{"compound": "GeSiO4", "space_group": "#65", "system": "+1.5% biaxial strain parallel to (001), zero out-of-plane strain", "method": "GW (G0W0 from PBE)", "computed lowest direct bandgap [eV]": 4.534}
{"compound": "ScGaN2", "space_group": "P3m1", "system": "on the lattice of InGaN2", "method": "DFT-LDA", "computed lowest direct bandgap [eV]": 2.170}